{"formula": "Pca2_1 ZrO2 (111) slab in vacuum (10 cation layers)", "case": "polar axis c, with 1 × (OH⁻ added on the positive face and H⁺ added on the negative face) per 46 Å² cell", "xc": "r2SCAN+rVV10", "remark": "not checked against measurements", "surface stress along the cell's 7.17 Å edge (positive if tensile) [N/m]": 5.18, "surface stress perpendicular to the cell's 7.17 Å edge (positive if tensile) [N/m]": 2.76, "magnitude of the shear surface stress along the cell's 7.17 Å edge [N/m]": 0.13}